{"formula": "amorphous InGaZnO4 (cooled at 270 K/ps)", "case": "H atom (neighbours Ga at 1.62 Å (which has 3 O), In at 2.14 Å (4 O); nearest O at 2.78 and 2.81 Å) at an O vacancy holding one H (charge 0; as H on metal; the missing O was bonded to 2 In and 1 Ga; nearest metals Ga at 1.7 Å, In at 2.3 Å, In at 3.3 Å, Ga at 3.5 Å and Zn at 3.7 Å)", "xc": "r2SCAN", "remark": "a learned potential made the glass; this form is never the stable one in HSE06", "spin-up minus spin-down s-electron count in the atomic PAW sphere [electrons]": 0.004}